compound, symmetry, method, remark, result
tetragonal Ca2 Ge4 Ir3 Pd1, P-4m2, DFT-HSE06, -, DOS within ~0.4 eV of EF 0.434 states/eV per atom
cubic Hg3 Ta1, Pm-3m, DFT (LDA), -, DOS within ~0.4 eV of EF 0.432 states/eV per atom
orthorhombic Co1 Fe3 Mn3 Pt1, Pmm2, DFT-PBEsol, doubtful, DOS within ~0.4 eV of EF 0.958 states/eV per atom; degree of spin polarisation around EF -20.19 %; maximum site-projected spin moment 2.559 Bohr magnetons
B2 TiRu, -, r²SCAN+rVV10+SOC, -, DOS within ~0.4 eV of EF 0.247 states/eV per atom